Simulation summary

* 5-cation-layer free-standing R3 HfO₂(111) slab, Miller indices based on a 5.1 × 5.1 × 5.1 Å unit cell, unpassivated, surfaces named according to the polarization before relaxation: r2SCAN+rVV10 (remark: this method missed its lab check; the film left that phase as it relaxed, and what it became depends on the search) change from the bulk in the spacing between cation layers 1 and 2 (counted from the polarization's positive face) -1.4 %, change from the bulk in the spacing between cation layers 2 and 3 (counted from the polarization's positive face) -0.9 %, change from the bulk in the spacing between cation layers 3 and 4 (counted from the polarization's positive face) -0.9 %, change from the bulk in the spacing between cation layers 4 and 5 (counted from the polarization's positive face) -1.3 %
* gas-phase dissociative ionization e⁻ + SbCl2(SMe) → SbCl(SMe) + Cl⁺ + 2 e⁻: PBE0-D3(BJ)//ωB97X-D3(BJ) (remark: not checked against measurements) thermochemical threshold energy at 0 K 16.35 eV
* dissociation of adsorbed MoBr₄ into adsorbed MoBr₃ and Br on N-precovered Mo(110) (8.0 N atoms per nm²), surface cell area 1.12 nm²: optB88-vdW//rev-vdW-DF2 (remark: this method puts whole depositions too far uphill; the layer rearranges into a higher form than its reference, and a lower one may exist; an adsorbed state may be short-lived; it may split as it lands) reaction energy (each species adsorbed separately) -0.22 eV
* *CHC(O)O + *O → *CC(O)O + *OH on Ru(10-15): harmonic transition-state theory on r2SCAN+rVV10//rev-vdW-DF2 (remark: the same calculation in rev-vdW-DF2 missed its lab check on barriers) log10 of the forward rate constant in s⁻¹ (200 °C, per site at unit coverages) -5.0, log10 of the forward rate constant in s⁻¹ (300 °C, per site at unit coverages) -1.8, log10 of the forward rate constant in s⁻¹ (400 °C, per site at unit coverages) 0.5, log10 of the backward rate constant in s⁻¹ (300 °C, per site at unit coverages) -4.1
* a-InGaZnO₄ with 6.9 surface OH sites per nm², band of the bend of OH bonded to In and Zn (mixed with the bend of OH bonded to two Zn; the lower in wavenumber of 2 such; one mode per cell), cell area 1.2 nm²: rev-vdW-DF2 (remark: not checked against measurements; one small patch, and a learned potential made the glass) infrared intensity (per cell, field normal to the surface) 40 km/mol
* Si-doped wurtzite Al₀.₆₇Sc₀.₃₃N with Si on 12.5% of cation sites and charge-compensating vacancies on 4.17% of cation sites, zero stress, one Al₂₄Sc₁₆Si₆N₄₈ special quasirandom structure (SQS): DFT-r2SCAN longitudinal sound speed along c at open circuit 8.89 km/s
* two-atom system of uncharged Ca and Sb in free space, lowest potential curve found, separated-atom asymptote set to zero: scalar-relativistic Hartree-Fock (remark: not checked against measurements) interaction energy (2 Å apart) 6.327 eV, interaction energy (2.2 Å apart) 3.570 eV, interaction energy (2.4 Å apart) 1.764 eV, interaction energy (2.6 Å apart) 0.514 eV
* gas-phase reaction Ge(OtBu)4 + H2O → Ge(OH)(OtBu)3 + tBuOH: ωB97M-V//PBE0-D3(BJ) (remark: not checked against measurements) reaction enthalpy at 298 K 10.7 kJ/mol, Gibbs energy of reaction at 298 K and 1 bar -6 kJ/mol, Gibbs energy of reaction at 500 K and 1 bar -20 kJ/mol, Gibbs energy of reaction at 700 K and 1 bar -34 kJ/mol
* a-SiO₂ with 4.1 surface OH sites per nm², band of the O-H stretch of weakly hydrogen-bonded OH bonded to Si (one mode per cell) at the reacting site before the step O-H* + HfCl4 → O-HfCl3* + HCl, cell area 1.5 nm²: r2SCAN+rVV10 (remark: such values missed their lab check in r2SCAN+rVV10; one small patch, and a learned potential made the glass) harmonic wavenumber 3739 cm-1, harmonic wavenumber with D in place of H 2722 cm-1
* gaseous MoCl2(PMe3)⁻, sextet, anion of: dichloro(trimethylphosphine)molybdenum: ωB97X-D3(BJ) (remark: a ground state's spin is unsure) Hirshfeld spin population on the trimethylphosphine ligand 0.36
* unsupported (010) nanosheet comprising 6 cationic layers of m-ZrO₂ (P21/c), clean slab: r2SCAN+rVV10 (remark: not checked against measurements) mean bond length in cation layer 1 (counted from the surface, mean of both faces) 2.092 Å, mean bond length in cation layer 2 (counted from the surface, mean of both faces) 2.145 Å, mean bond length in cation layer 3 (counted from the surface, mean of both faces) 2.136 Å
* L11 PtCu (R-3m, no. 166): r2SCAN with spin–orbit coupling + Boltzmann transport (remark: the same calculation in r2SCAN missed its lab check) phonon-limited resistivity at 673 K (along a) 8.33 μΩ cm, phonon-limited resistivity at 673 K (along c) 14.7 μΩ cm, phonon-limited resistivity at 673 K (averaged over directions) 9.74 μΩ cm
* amorphous In-Ga-Zn oxide (In:Ga:Zn = 3:1:1), H atom (neighbours In at 1.82 Å (which has 4 O), In at 2.17 Å (6 O); nearest O at 2.62 and 2.66 Å) at interstitial H (charge -1; as H on metal; nearest metals In at 1.8 Å, In at 2.2 Å, Ga at 2.6 Å, In at 2.8 Å and In at 3.4 Å): LAK on r2SCAN geometries (remark: such values missed their lab check, which had only other elements; a learned potential made the glass; usually not the lowest form at this charge; includes a lasting rearrangement of the glass) quadrupole coupling C_Q of ²H 0.062 MHz, field-gradient asymmetry η 0.04
* gas-phase dissociative ionization e⁻ + BHMe → BH + CH3⁺ + 2 e⁻: CCSD(T)//ωB97X-D3(BJ) (remark: not checked against measurements) thermochemical threshold energy at 0 K 13.23 eV
* clean Cu(111), RuO4 adsorbed on a full inhibitor layer of 1,3-dimethylimidazol-2-ylidene (bound by IMe → C5H7N2* + ½ H2; 3.4 per nm²), less one molecule per cell,, 1.48 nm² supercell: transition-state theory on optB88-vdW//r2SCAN+rVV10 (remark: not checked against measurements; the inhibitors move aside, over an unknown barrier; with estimated vibrations) Arrhenius activation energy of molecular desorption (250 °C) 3.13 eV, log10 of the rate constant of molecular desorption in s⁻¹ (150 °C) -20.3, log10 of the rate constant of molecular desorption in s⁻¹ (250 °C) -13.1, log10 of the rate constant of molecular desorption in s⁻¹ (350 °C) -8.3
* regular network Ga-O bond near the interface of a-InGaZnO₄ with an a-HfO₂ overlayer, 1.4 Å into the amorphous InGaZnO4 from interface 2, total charge 0, reaction: among the atoms of Ga-O + H2, a step that breaks Ga-O and H-H and forms Ga-O, In-H, Zn-O and O-H: DFT-r2SCAN (remark: one path at one site in one model; a more direct path may be much lower; only H's modes are counted; not checked against measurements) zero-point correction to the forward barrier (with hydrogen) -0.041 eV, zero-point correction to the forward barrier (with deuterium) -0.029 eV, zero-point correction to the reverse barrier (with hydrogen) -0.093 eV, zero-point correction to the reverse barrier (with deuterium) -0.066 eV, zero-point correction to the reaction energy (with hydrogen) 0.052 eV, zero-point correction to the reaction energy (with deuterium) 0.037 eV
* Si₀.₅Ge₀.₅(100)-(2×1), initially with one Cl on each dimer atom, in which 4.9 Cl per nm² have been swapped for F, reaction Cl(surface) + HF(g) → F(surface) + HCl(g), 1.23 nm² surface cell: RPBE//r2SCAN+rVV10 (remark: r2SCAN+rVV10 missed its lab check on metals; a rebuilt layer, which a real surface needn't reach; one random arrangement of the alloy) mean reaction energy (from zero up to this coverage) -0.22 eV, mean reaction energy (from 3.3 per nm² up to this coverage) -0.18 eV
* reaction Ni(acac)* → Ni* + acac* on Al/Ni-terminated NiAl(110) precovered with 6.4 O per nm², 0.94 nm² cell, acac: acetylacetonate: harmonic transition-state theory on RPBE//rev-vdW-DF2 (remark: the surface itself rearranges; the saddle has no imaginary mode on a rigid slab; the search may have missed a lower arrangement of the layer) log10 of the forward rate constant in s⁻¹ (200 °C) -0.6, log10 of the forward rate constant in s⁻¹ (300 °C) 1.6, log10 of the forward rate constant in s⁻¹ (400 °C) 3.2
* a-Si₄O₅N₂, one HCl molecule, at rest in the lowest-energy site of one cell, centered 2.81 Å from the nearest atom of the pristine glass, shortest contact H–O 1.69 Å: r2SCAN+rVV10 (remark: a learned potential made the glass; for the intact gas, which may also react with the glass) harmonic wavenumber of the guest with the glass held still (highest mode) 2550 cm-1, harmonic wavenumber of the guest with the glass held still (2nd highest mode) 580 cm-1, harmonic wavenumber of the guest with the glass held still (3rd highest mode) 430 cm-1, harmonic wavenumber of the guest with the glass held still (4th highest mode) 170 cm-1, harmonic wavenumber of the guest with the glass held still (5th highest mode) 120 cm-1, harmonic wavenumber of the guest with the glass held still (6th highest mode) 80 cm-1
* Gd,Ge-codoped m-HfO₂ (P21/c), 12.5% Gd and 6.25% Ge per cation site, compensating V_O on 3.12% of O sites, zero stress, one Hf₂₆Gd₄Ge₂O₆₂ special quasirandom structure (SQS): r2SCAN+rVV10 (remark: not checked against measurements; a more distorted form of the stress-free monoclinic phase is lower) mean optical permittivity 4.44
* displacement of 3 H₂O from aqueous [Bi(H₂O)₈]³⁺ by one HO₂⁻ anion to form [Bi(H₂O₂)(OH)(H₂O)₄]²⁺, ligand, in any protonation state: peroxide: ωB97M-V/SMD//B3LYP-D4 with no outer waters (remark: this method missed its lab check; the method's mean absolute error on like measurements is 8.1 log units) log10 of the binding constant at 25 °C 18.1, standard Gibbs energy of reaction at 25 °C -103.1 kJ/mol
* La-doped tetragonal (P42/nmc) ZrO₂ with La on 6.25% of cation sites and compensating vacancies on 1.56% of O sites, epitaxially strained to the (111) plane of the polar phase at -3% biaxial strain, in its own lowest-energy orientation, single Zr₃₀La₂O₆₃ SQS: r2SCAN+rVV10 (remark: not checked against measurements; the tetragonal cell is distorted, and is tetragonal only on average) mean optical permittivity 4.88
* two-atom system of uncharged Li and Be in free space, head-on approach along the lowest potential curve found, at the stated c.m. energy: scalar-relativistic r2SCAN (remark: not checked against measurements) distance of closest approach (at 1 eV) 1.694 Å, distance of closest approach (at 3 eV) 1.406 Å, distance of closest approach (at 10 eV) 0.933 Å, distance of closest approach (at 30 eV) 0.623 Å, distance of closest approach (at 100 eV) 0.3975 Å, distance of closest approach (at 300 eV) 0.231 Å
* beta-silicon nitride (P6₃/m, no. 176), carbon–boron complex (C(Si)–B(Si)), energetically preferred configuration in each charge state: DD-r2SCAN (remark: its two charges lie on unlike sites or axes; not checked against measurements) transition level above valence band (+1/0) 1.12 eV, pressure coefficient of the transition level's height above the valence band (+1/0) -7 meV/GPa, pressure coefficient of the transition level's depth below the conduction band (+1/0) 21 meV/GPa